Crystal; System; Theory; Remark; Result
BiSbSeTe₂; 2D sheet; PBE+D3(BJ); doubtful; ionization potential (IP) 5.08 eV
tantalum sulfide TaS₂; 2D sheet, bilayer, one layer rotated by 180°, S directly above Ta; DFT-PBEsol; -; electronic density of states near the Fermi level (within about 0.2 eV) 0.744 states/eV per atom